| compound | space group | case | theory | frequency below which heat is carried (50%) [cm-1] | frequency below which heat is carried (90%) [cm-1] |
|---|---|---|---|---|---|
| LaAlIrO6 | P-31c | 300 K | r2SCAN | 62 | 166 |
| ThPo2Br2 | C2/m | at 300 K | r²SCAN+rVV10 | 22 | 59 |
| CaAg2P4O12 | P4/nbm | 600 K | r2SCAN | 100 | 581 |
| spinel CdCr2Se4 | Fd-3m | at 300 K | r2SCAN | 38 | 106 |
| Y3O3S | R-3 | 300 K | r2SCAN | 72 | 156 |
| HoSF | P4/nmm | 600 K | r2SCAN | 68 | 237 |
| Ba2AlGeP | P21/m | 600 K | r²SCAN+rVV10 | 35 | 104 |
| BaLa2MnSe5 | I4/mcm | 600 K | r²SCAN+rVV10 | 34 | 121 |